r2SCAN+U gives Ba4CaCu2Cr4F28 (No. 5) an elastic stiffness constant C46 of 1.4 GPa.

r²SCAN predicts that V4AlC2P (P-6m2) has an elastic stiffness constant C11 of 373 GPa, an elastic stiffness constant C12 of 84.4 GPa, an elastic stiffness constant C13 of 136 GPa, an elastic stiffness constant C33 of 358 GPa and an elastic stiffness constant C44 of 182 GPa.

r²SCAN predicts that Sr2Pd7ZnP3 (I-4m2) has an elastic stiffness constant C11 of 177 GPa, an elastic stiffness constant C12 of 74.1 GPa, an elastic stiffness constant C13 of 101 GPa, an elastic stiffness constant C33 of 183 GPa, an elastic stiffness constant C44 of 55.5 GPa and an elastic stiffness constant C66 of 30.6 GPa.

r2SCAN+rVV10 gives La4Y3ScSe8 (No. 166) an elastic stiffness constant C11 of 128 GPa, an elastic stiffness constant C12 of 40.3 GPa, an elastic stiffness constant C13 of 72.1 GPa, an elastic stiffness constant C33 of 103 GPa, an elastic stiffness constant C44 of 65.9 GPa and an elastic stiffness constant C14 of -31.6 GPa.

r2SCAN+rVV10 predicts that AgAlTeSe (No. 9) has an elastic stiffness constant C44 of 23.7 GPa, an elastic stiffness constant C55 of 22.4 GPa, an elastic stiffness constant C66 of 12.5 GPa, an elastic stiffness constant C15 of -1.5 GPa, an elastic stiffness constant C25 of 1.9 GPa and an elastic stiffness constant C35 of -0.4 GPa.

r²SCAN gives CaNbSi2O7 (No. 5) an elastic stiffness constant C11 of 296 GPa, an elastic stiffness constant C12 of 104 GPa, an elastic stiffness constant C13 of 116 GPa, an elastic stiffness constant C22 of 205 GPa, an elastic stiffness constant C23 of 134 GPa and an elastic stiffness constant C33 of 195 GPa.

r²SCAN gives Ba2Cu(BO3)2 (C2/m) an elastic stiffness constant C44 of 31.4 GPa, an elastic stiffness constant C55 of 22.8 GPa, an elastic stiffness constant C66 of 13.5 GPa, an elastic stiffness constant C15 of 13.2 GPa, an elastic stiffness constant C25 of 1.6 GPa and an elastic stiffness constant C35 of 9.4 GPa.

r²SCAN predicts that YPd5Si (No. 123) has an elastic stiffness constant C11 of 221 GPa, an elastic stiffness constant C12 of 144 GPa, an elastic stiffness constant C13 of 104 GPa, an elastic stiffness constant C33 of 243 GPa, an elastic stiffness constant C44 of 54.0 GPa and an elastic stiffness constant C66 of 95.0 GPa.

r²SCAN gives Li3P7 (No. 19) an elastic stiffness constant C44 of 12.8 GPa, an elastic stiffness constant C55 of 12.3 GPa and an elastic stiffness constant C66 of 18.3 GPa.

r²SCAN predicts that CaLaPd4Ge2 (No. 187) has an elastic stiffness constant C11 of 160 GPa, an elastic stiffness constant C12 of 83.7 GPa, an elastic stiffness constant C13 of 48.4 GPa, an elastic stiffness constant C33 of 85.3 GPa and an elastic stiffness constant C44 of 22.7 GPa.

r²SCAN predicts that La8Co3Pt (No. 1) has an elastic stiffness constant C45 of -0.9 GPa, an elastic stiffness constant C46 of -1.1 GPa and an elastic stiffness constant C56 of -2.0 GPa.

r²SCAN predicts that Zn7P10 (No. 43) has an elastic stiffness constant C11 of 146 GPa, an elastic stiffness constant C12 of 43.5 GPa, an elastic stiffness constant C13 of 59.7 GPa, an elastic stiffness constant C22 of 145 GPa, an elastic stiffness constant C23 of 47.0 GPa and an elastic stiffness constant C33 of 101 GPa.

r2SCAN+U predicts that NiPtSbO6 (No. 102) has an elastic stiffness constant C11 of 255 GPa, an elastic stiffness constant C12 of 189 GPa, an elastic stiffness constant C13 of 151 GPa, an elastic stiffness constant C33 of 441 GPa, an elastic stiffness constant C44 of 92.0 GPa and an elastic stiffness constant C66 of 188 GPa.

r²SCAN predicts that CsCaVO4 (No. 11) (remark: elastically unstable) has an elastic stiffness constant C11 of 87.8 GPa, an elastic stiffness constant C12 of 12.9 GPa, an elastic stiffness constant C13 of 18.7 GPa, an elastic stiffness constant C22 of 49.3 GPa, an elastic stiffness constant C23 of 15.9 GPa and an elastic stiffness constant C33 of 58.7 GPa.

r²SCAN predicts that Sc2Se3 (No. 12) has an elastic stiffness constant C46 of 4.6 GPa.

r²SCAN gives Y3P2S (No. 71) an elastic stiffness constant C11 of 176 GPa, an elastic stiffness constant C12 of 29.5 GPa, an elastic stiffness constant C13 of 72.9 GPa, an elastic stiffness constant C22 of 226 GPa, an elastic stiffness constant C23 of 29.3 GPa and an elastic stiffness constant C33 of 173 GPa.